Compound	System	Theory	Remark	Reaction energy before product desorption, relative to the separated reactants [eV]
Mo (110), bare	reaction Ru(tmm)(CO)3 → Ru(tmm)(CO)2* + CO* (Ru(tmm)(CO)3 = tricarbonyl(trimethylenemethane)ruthenium) at a full inhibitor layer of aniline (bound by aniline → C6H6N* + ½ H2; 2.6 per nm²), less one molecule per cell,, cell footprint 1.54 nm²	r²SCAN+rVV10	not checked against measurements	-4.20